We ran PBEsol on r²SCAN+rVV10 geometries on LaScO3 crystallized in a perovskite lattice (Pnma structure fully optimized at 0 GPa, pseudocubic axes chosen so that a ≤ b ≤ c) (remark: this method missed its lab check) and found that its a-axis high-frequency permittivity ε∞ is 4.99, its high-frequency dielectric constant along b is 5.13 and its ε∞ along c is 5.13. We ran DFT-LDA on Be-doped rock-salt MgO (4 Be replacing Mg in 16 formula units) (SQS, no configurational averaging, zero stress, space group: P1, pseudocubic axes: a ≤ b ≤ c) (remark: the same calculation in PBEsol on the r2SCAN+rVV10 structure missed its lab check) and found that its a-axis high-frequency permittivity ε∞ is 3.14, its high-frequency dielectric constant along b is 3.15 and its ε∞ along c is 3.14.